| compound | symmetry | case | functional | remark | result |
|---|---|---|---|---|---|
| dissociation of adsorbed C$_{2}$H$_{4}$ into adsorbed CH$_{2}$CH and H on Si/Ti-terminated C54 TiSi$_{2}$(131) (a < b < c setting) | - | - | harmonic transition-state theory on r2SCAN+rVV10//rev-vdW-DF2 | the same calculation in rev-vdW-DF2 missed its lab check on barriers; the barrier may be too low, as DFT didn't follow the whole path | log10(k$_{1}$/s⁻¹), forward step, T = 200 °C 4.6; log10(k$_{1}$/s⁻¹), forward step, T = 300 °C 6.2; log10(k$_{1}$/s⁻¹), forward step, T = 400 °C 7.3; base-10 logarithm of the per-site reverse rate constant in s⁻¹ at 300 °C and unit coverages 4.8; reactive sticking coefficient at 300 °C (log10) 0.0 |
| germanium (Ge) | Fd$\bar{3}$m, No. 227 | slip by 1/2[1-10] on (111), on the shuffle plane, 3% out-of-plane stretch, constant-stress work term included | PBEsol on r2SCAN geometries | not checked against measurements | γ$_{usf}$ with in-plane atomic positions held fixed and relaxation along the plane normal 1125 mJ/m² |
| a-SiO$_{2}$ with an OH site density of 4.1 sites/nm² | - | reaction [C2H3O2]* + Ru(acac)3 → acac* + [C2H3O2]Ru(acac)2 (Ru(acac)3 = tris(acetylacetonato)ruthenium) at a full inhibitor layer of acetic acid (bound by AcOH + OH* → C2H3O2* + H2O; 3.4 per nm²), 1.45 nm² supercell | optB88-vdW//r2SCAN+rVV10 | not checked against measurements; one patch of a glass that a learned potential made; the slab has a lower form | reaction energy before product desorption, relative to the separated reactants 0.34 eV; ΔE, separated reactants → separated products 0.61 eV |
| the aqueous cleavage of the Si-O bond of Si(OH)2F-OSiH3 (a cluster model of SiO2) by HO2⁻ (keeping its O-O bond) | - | 3 further explicit waters, etchant at 1 mol/L, associative path | DLPNO-CCSD(T)/CBS//B3LYP-D4 plus ωB97M-V/SMD solvation | this method missed its lab check | free energy of the pre-reaction complex with respect to the isolated reactants at 25 °C -25.8 kJ/mol; ΔG‡(TS1) vs. separated reactants (Si–O formation, 25 °C) 11.0 kJ/mol; ΔG$_{IM}$ relative to the sum of the isolated reactants (adduct intermediate, T = 25 °C) -19.6 kJ/mol; Gibbs free energy of TS2 (Si–O bond cleavage) relative to the separated reactants at 25 °C 46.8 kJ/mol; Gibbs free energy of the product complex relative to the separated reactants at 25 °C 3.5 kJ/mol |
| lithium- and scandium-codoped wurtzite ZnO, with 25% and 25% of cation sites occupied, respectively | - | unstressed, disorder represented by a single Zn$_{24}$Li$_{12}$Sc$_{12}$O$_{48}$ quasirandom cell | GGA-PBEsol | not checked against measurements | ε$_{⊥}$(0) relative to c at fixed strain 9.49; static dielectric tensor component ε$_{33}$ at fixed strain 16.85 |
| antipolar orthorhombic (Pbca) ZrO2 with Mg on 3.12% of the cation sites and compensating vacancies on 1.56% of the O sites | - | clamped to the polar phase's (001) plane at +1% biaxial strain, in its own lowest orientation, one quasi-random Zr31MgO63 cell | r2SCAN meta-GGA | not checked against measurements | shortest edge length of the pseudo-cubic unit cell 5.010 Å; pseudocubic lattice parameter b$_{pc}$, with a$_{pc}$ ≤ b$_{pc}$ ≤ c$_{pc}$ 5.121 Å; largest pseudocubic lattice parameter 5.330 Å |
| CHF$_{3}$ adsorbed on hydroxylated monoclinic HfO$_{2}$($\bar{1}$11), with 2.3 terminal OH, 2.3 bridging OH and 2.3 H$_{2}$O per nm² | - | 0.76 intact molecules per nm² | r2SCAN+rVV10 | not checked against measurements | E$_{slab}$+ads − E$_{slab}$ − E$_{ads}$,free -0.60 eV |
| (0001)-oriented α-Al$_{2}$O$_{3}$ with a hydroxylated surface (15.3 bridging OH sites/nm²) | - | band of the twist of SiH2 bonded to Cl and O (mixed with the bend of OH bonded to two Al; one mode per cell) at the reacting site after the step O-H* + SiH2Cl2 → O-SiH2Cl* + HCl, cell area 1.4 nm² | rev-vdW-DF2 | not checked against measurements; the product may have lower forms | out-of-plane IR intensity per cell 0.1 km/mol |
| indium gallium zinc oxide (ZnInGaO$_{4}$) | R3m, No. 160 | point defect Ag$_{\mathrm{In}}$ | r2SCAN with HSE06 band edges | a charge may not be stable | lowest charge state that is stable -2 e |
| Al[N(CH$_{3}$)$_{2}$]3Cl adsorbate on the Al-terminated Al$_{3}$Ta(110) slab | - | - | rev-vdW-DF2 | this method missed its lab check | formation energy with Al(s), CH$_{4}$(g), NH$_{3}$(g), HCl(g) and H$_{2}$(g) as reference species 0.68 eV |
| bare Pt(111) | - | MoO2Cl2 adsorbed on a full inhibitor layer of bis(dimethylamino)dimethylsilane (bound by SiMe2(NMe2)2 → SiC6H17N2* + ½ H2; 1.2 per nm²), less one molecule per cell,, 1.67 nm² cell | r2SCAN+rVV10 | - | minimum Cl(molecule)–Pt(surface) distance 2.36 Å; minimum Mo(molecule)–Pt(surface) distance 2.51 Å; precursor Mo height above the top non-hydrogen atom of the undisturbed layer -2.5 Å; adsorbate net charge from Bader analysis -0.37 e |
| vanadium on B's site in free-standing monolayer h-BN | - | - | HSE06 hybrid DFT | depends on the cell's size; a hybrid suits the metal reservoir poorly; a lower bound, as the guest's own compounds aren't counted; not checked against measurements | E^f(q = 0) at the B-rich limit, V chemical potential set by bulk bcc V 3.87 eV; E^f(q = 0) at the N-rich limit, V chemical potential set by bulk bcc V 1.20 eV |
| bare Al(100) following chlorine adsorption, 3.1 × 10¹⁴ cm⁻² Cl added | - | 1.27 nm² surface cell | r2SCAN+rVV10 | a rebuilt layer, which a real surface needn't reach | number of back bonds broken in the simulation cell 14 |
| WOF3 adsorbed on W(110) | - | - | optB88-vdW//rev-vdW-DF2 | the same calculation in rev-vdW-DF2 missed its lab check on binding energies | Gibbs free energy change on adsorption (harmonic) at 200 °C and 10 Pa -3.07 eV; Gibbs free energy change on adsorption (harmonic) at 300 °C and 10 Pa -2.76 eV; Gibbs free energy change on adsorption (harmonic) at 400 °C and 10 Pa -2.46 eV |
| isolated C⁰–Rh⁰ atom pair | - | minimum-energy electronic state among those found | scalar-relativistic r2SCAN | - | energy of the second-lowest electron configuration found relative to the lowest at r = 0.6 Å 0.85 eV |
| D023 TlPd$_{3}$ | - | r2SCAN-optimized geometry | GGA-PBEsol | - | resistivity–mean free path product for transport along a, constant-λ approximation 38.8 ×10⁻¹⁶ Ω m²; ρλ along the c axis at constant λ 47.1 ×10⁻¹⁶ Ω m²; product of bulk resistivity and electron mean free path ρ$_{0λ}$ (constant λ, conductivity averaged over directions) 41.2 ×10⁻¹⁶ Ω m² |
| the reaction MoCp(CO)2(NO)* + O* → Mo(CO)2(NO)* + cyclo[CH(O)CHCHCHCH]* on Mo(110) | - | - | RPBE//rev-vdW-DF2 | the path may rise further; only an estimate, as no saddle converged | activation energy relative to the separately adsorbed reactants 4.89 eV |
| amorphous oxide with a metal composition of In:Ga:Zn = 1:2:1 | - | Ga atom (with a share of the trapped electrons; neighbours O at 1.86, 1.87 and 1.91 Å; nearest metal Zn at 2.70 Å; 1.61 Å from the defect) at an O vacancy (charge 0; the missing O was bonded to 2 Ga and 1 Zn; nearest metals Zn at 1.6 Å, Ga at 1.6 Å, Ga at 1.6 Å, Ga at 3.1 Å and Ga at 3.3 Å) | r2SCAN meta-GGA | not checked against measurements; a learned potential made the glass; with the core hole its sign may differ | initial-state gallium 1s core-electron binding energy minus its mean value in the film without defects 0.63 eV; defect-induced initial-state shift in the Ga 1s binding energy of the same atom 0.33 eV |
| amorphous oxide of Ga and Zn in the atomic ratio 1:2 | - | O atom (neighbours Ga at 1.86 Å (which has 4 O), Zn at 2.02 Å (4 O), Zn at 2.12 Å (4 O), Ga at 2.17 Å (4 O); 2.31 Å from the defect) at interstitial H (charge -1; as H on metal; nearest metals Ga at 1.6 Å, Zn at 1.8 Å, Zn at 2.8 Å, Ga at 2.9 Å and Ga at 2.9 Å) | HSE06 on r2SCAN geometries | such values missed their lab check; a learned potential made the glass; usually not the lowest form at this charge | ¹⁷O C_Q 1.43 MHz; asymmetry η$_{Q}$ of the quadrupole coupling tensor 0.23 |
| anatase TiO2 with 4 Sc for Ti and 4 Sb for Ti in 8 formula units | - | lowest arrangement found, stress-free, space group I-4m2, the ideal anatase cell's axes a ≤ b | PBEsol on r2SCAN+rVV10 geometries | not checked against measurements | average oxygen Born charge along a -2.22 e; site-averaged b-axis Born effective charge of oxygen -2.22 e; average Born effective charge of O along the c axis -2.03 e |
| amorphous Ga-Zn oxide (Ga:Zn = 2:1) | - | O atom (of a hydroxyl; neighbours Ga at 1.92 Å (which has 4 O), Zn at 2.01 Å (4 O), Zn at 2.18 Å (4 O); H at 0.985 Å; 0.98 Å from the defect) at interstitial H (charge +1; as a hydroxyl; nearest metals Ga at 2.4 Å, Zn at 2.5 Å, Ga at 2.7 Å, Ga at 2.8 Å and Zn at 2.8 Å) | r2SCAN meta-GGA | not checked against measurements; a learned potential made the glass; without the cell's charged background, about 0.2 eV higher per unit of positive charge; with the core hole its sign may differ | initial-state oxygen 1s core-electron binding energy minus its mean value in the film without defects 1.24 eV; defect-induced initial-state shift in the O 1s binding energy of the same atom 2.06 eV |
| gallium nitride (GaN) | - | B$_{\mathrm{Ga}}$-V$_{\mathrm{Ga}}$ complex, total spin moment of 3 μB in the 0 charge state and 2 μB in the -1 charge state, with a metastable structure in the -1 charge state | r2SCAN meta-GGA | the spin is unsure; such values missed their lab check | emission FWHM at 0 K for electron capture in charge state 0 0.30 eV; photoluminescence linewidth at 0 K for recombination of a valence-band hole with the defect in charge state -1 0.34 eV |
| molybdenum disilicide (MoSi$_{2}$) | I4/mmm, No. 139 | Ru diffusing by the vacancy mechanism, replacing molybdenum, with a molybdenum-site vacancy as its partner | optB86b-vdW on r2SCAN geometries | not checked against measurements; may not be converged with the cell's size | vacancy–solute binding energy, positive for attraction 0.22 eV |
| an extra O atom in amorphous Ti35Si22N43 | - | in one cell, at the most stable site, with nearby atoms Si 1.71, Ti 2.09, Ti 2.14, Ti 2.17, Ti 2.30 Å away, without zero-point energy | r2SCAN meta-GGA | not checked against measurements; a site's energy may be too low, if the glass itself settled; a most stable site has a host atom moved to another place, and a lower one may have been missed; a learned potential made the glass | ΔE$_{sol}$ per atom from triplet O$_{2}$(g) at the lowest-energy site -4.58 eV |
| gaseous RuH(PF3)2⁻ | - | singlet, anion of: hydridobis(trifluorophosphine)ruthenium | ωB97X-D3(BJ) | - | R_Ru–H 1.566 Å; center–ligand internuclear distance R(Ru–P) 2.092 Å; ∠H–Ru–P 84 deg; θ(P–Ru–P) 117 deg |
| Sn in place of one Al atom 4.7 Å below the Al-terminated θ-CuAl2(001) surface | - | - | rev-vdW-DF2 | - | perpendicular height of tin measured from the outermost atoms of the clean surface -4.66 Å; off-site displacement of Sn 0.13 Å; d$_{min}$(Sn–Cu) 2.67 Å; d$_{min}$(Sn–Al) 2.76 Å; Bader effective charge of Sn -0.32 e; max. host atom displacement 0.17 Å |
| InAl7N8 | Cm | S on N's site, an ordered alloy, on the 2a site with 4 Al neighbours at a mean 1.94 Å, with the pure elements as reservoirs | HSE06 hybrid DFT | not checked against measurements | energy of defect formation with the Fermi level at the gap centre 0.65 eV; energetically most favorable charge state, Fermi level halfway between VBM and CBM 1 e; formation energy in the +1 charge state with the Fermi level at the valence band maximum -1.62 eV |
| gas-phase dissociative electron attachment e⁻ + HfCl4(SMe2) → HfCl4⁻ + Me2S | - | - | r2SCAN-D4//ωB97X-D3(BJ) | not checked against measurements | thermochemical reaction threshold ΔE(0 K) -0.36 eV |
| the gas-phase dissociative electron attachment e⁻ + Te(OH)(OMe) → Te(OH) + OCH3⁻ | - | - | B2GP-PLYP-D3(BJ)//ωB97X-D3(BJ) | not checked against measurements | thermochemical reaction threshold ΔE(0 K) 0.86 eV |
| the gas-phase reaction ReCp(CO)2(SMe2) → ReCp(CO)(SMe2) + CO | - | - | a collision-limit estimate on r2SCAN-D4//PBE0-D3(BJ) | not checked against measurements | log₁₀ of the upper-bound high-pressure-limit rate coefficient in s⁻¹ at 200 °C -14.6; log₁₀ of the upper-bound high-pressure-limit rate coefficient in s⁻¹ at 300 °C -8.8; log₁₀ of the upper-bound high-pressure-limit rate coefficient in s⁻¹ at 400 °C -4.8 |
| pseudomorphic Fe overlayer on Ti(0001) | - | - | r2SCAN+rVV10 | - | smaller principal misfit strain relative to its own bcc (110) plane (tensile positive) 2.6 %; higher principal coherency strain in the film, against its own bcc (110) (positive if tensile) 25.6 %; ε$_{∥}$ relative to fcc (111) at the same atomic volume (+ tensile, − compressive) 15.1 % |
| B in place of one Ru atom 2.2 Å below the Ru/Si-terminated CsCl-type RuSi(110) surface | - | B relaxes off the site | r2SCAN+rVV10 on rescaled rev-vdW-DF2 geometries | the same calculation in rev-vdW-DF2 missed its lab check on pure metals | E$_{form}$(B_Ru) with respect to BH$_{3}$(g) − 3/2 H$_{2}$(g) and solid Ru 2.05 eV; energy change on moving the impurity to this site from an equivalent site 4.2 Å below the surface -1.21 eV |